Computed values

Within DFT-r2SCAN, Sr8BeMn3Ge8O4S24 in I-4 is found to have a formation energy of -1.47 eV per atom.